GGA-PBEsol gives Gd2Fe3Ni7 (Cmmm) a phonon contribution to the resistivity at T = 300 K along the best-conducting axis of 17.02 micro-ohm cm, an average phonon-limited current spin polarization of -77 %, a magnitude of the mean spin polarization P of the phonon-limited conductivity of 77 % and a maximum spin polarization of the phonon-limited current over all directions of 90 %.

GGA-PBEsol gives InTi2C (P63/mmc, no. 194) a phonon contribution to the resistivity at T = 300 K along the best-conducting axis of 8.35 micro-ohm cm, a ratio of the largest to the smallest principal resistivity of 4.71, a resistivity due to phonon scattering at 77 K, calculated with Ziman's formula of 1.01 micro-ohm cm, a relative temperature coefficient of the electron-phonon resistivity, d(ln ρ)/dT, at 300 K of 0.430 % per K, an electron mean free time in the Drude model at 300 K of 34.4 fs and a plasma frequency (PBEsol) of 3.55 eV.

r²SCAN gives Zr3Ca2C2O3 (R-3m, no. 166) (spin-orbit: if heavy) a phonon contribution to the resistivity at T = 300 K along the best-conducting axis of 15.52 micro-ohm cm, a ratio of the largest to the smallest principal resistivity of 521.20, an electrical resistivity due to phonon scattering at 77 K in the Ziman approximation, using r2SCAN with any correction for spin-orbit interaction of 1.57 micro-ohm cm, a phonon-limited TCR at 300 K (r2SCAN, including any SOC correction) of 0.467 % per K, an electron transport relaxation time τ_tr at 300 K (Drude model, r2SCAN, incl. any SOC correction) of 16.2 fs and a Drude plasma energy at the r2SCAN level, with any correction for the spin-orbit interaction of 3.60 eV.

GGA-PBEsol predicts that CdSc2C (P4/nmm, no. 129) has a phonon contribution to the resistivity at T = 300 K along the best-conducting axis of 31.61 micro-ohm cm, a ratio of the largest to the smallest principal resistivity of 16.11, a resistivity due to phonon scattering at 77 K, calculated with Ziman's formula of 6.36 micro-ohm cm, a relative temperature coefficient of the electron-phonon resistivity, d(ln ρ)/dT, at 300 K of 0.393 % per K, an electron mean free time in the Drude model at 300 K of 13.0 fs and a plasma frequency (PBEsol) of 2.86 eV.

r²SCAN predicts that InNi3Ge2 (P6/mmm, no. 191) (spin-orbit: if heavy) has a phonon contribution to the resistivity at T = 300 K along the best-conducting axis of 6.46 micro-ohm cm, a ratio of the largest to the smallest principal resistivity of 3.99, an electrical resistivity due to phonon scattering at 77 K in the Ziman approximation, using r2SCAN with any correction for spin-orbit interaction of 2.22 micro-ohm cm, a phonon-limited TCR at 300 K (r2SCAN, including any SOC correction) of 0.357 % per K, an electron transport relaxation time τ_tr at 300 K (Drude model, r2SCAN, incl. any SOC correction) of 16.7 fs and a Drude plasma energy at the r2SCAN level, with any correction for the spin-orbit interaction of 4.76 eV.

r²SCAN predicts that LaCaNa3N (P3m1, no. 156) (spin-orbit: if heavy) has a phonon contribution to the resistivity at T = 300 K along the best-conducting axis of 44.35 micro-ohm cm, a ratio of the largest to the smallest principal resistivity of 5.23, an electrical resistivity due to phonon scattering at 77 K in the Ziman approximation, using r2SCAN with any correction for spin-orbit interaction of 12.29 micro-ohm cm, a phonon-limited TCR at 300 K (r2SCAN, including any SOC correction) of 0.352 % per K, an electron transport relaxation time τ_tr at 300 K (Drude model, r2SCAN, incl. any SOC correction) of 6.0 fs and a Drude plasma energy at the r2SCAN level, with any correction for the spin-orbit interaction of 3.66 eV.

r²SCAN predicts that La3Li2Se4 (R-3m, no. 166) (spin-orbit: if heavy) has a phonon contribution to the resistivity at T = 300 K along the best-conducting axis of 48.53 micro-ohm cm, a ratio of the largest to the smallest principal resistivity of 29.46, an electrical resistivity due to phonon scattering at 77 K in the Ziman approximation, using r2SCAN with any correction for spin-orbit interaction of 14.77 micro-ohm cm, a phonon-limited TCR at 300 K (r2SCAN, including any SOC correction) of 0.346 % per K, an electron transport relaxation time τ_tr at 300 K (Drude model, r2SCAN, incl. any SOC correction) of 6.0 fs and a Drude plasma energy at the r2SCAN level, with any correction for the spin-orbit interaction of 3.38 eV.

GGA-PBEsol predicts that Fe2Ga (Cmmm) has a phonon contribution to the resistivity at T = 300 K along the best-conducting axis of 12.14 micro-ohm cm, an average phonon-limited current spin polarization of 69 %, a magnitude of the mean spin polarization P of the phonon-limited conductivity of 69 % and a maximum spin polarization of the phonon-limited current over all directions of 86 %.

GGA-PBEsol gives MoZr2N2 (P4/nmm, no. 129) a phonon contribution to the resistivity at T = 300 K along the best-conducting axis of 8.26 micro-ohm cm, a ratio of the largest to the smallest principal resistivity of 8.63, a resistivity due to phonon scattering at 77 K, calculated with Ziman's formula of 0.92 micro-ohm cm, a relative temperature coefficient of the electron-phonon resistivity, d(ln ρ)/dT, at 300 K of 0.435 % per K, an electron mean free time in the Drude model at 300 K of 14.6 fs and a plasma frequency (PBEsol) of 5.36 eV.

r²SCAN gives PtLaSi2 (Cmcm, no. 63) a phonon contribution to the resistivity at T = 300 K along the best-conducting axis of 15.88 micro-ohm cm, a ratio of the largest to the smallest principal resistivity of 2.18, a phonon-limited resistivity at 77 K from the Ziman formula (r2SCAN) of 2.59 micro-ohm cm, a temperature coefficient of the phonon-limited resistivity at 300 K in r2SCAN of 0.380 % per K, an electron transport lifetime τ_tr at 300 K (Drude model, r2SCAN) of 12.1 fs and an unscreened plasma frequency ω_p from the r²SCAN functional of 4.56 eV.

r²SCAN gives Zr6GaN4 (Cmcm, no. 63) a phonon contribution to the resistivity at T = 300 K along the best-conducting axis of 40.48 micro-ohm cm.

r²SCAN predicts that Ga2Ni2CoGe (Cmmm, no. 65) has a phonon contribution to the resistivity at T = 300 K along the best-conducting axis of 3.59 micro-ohm cm.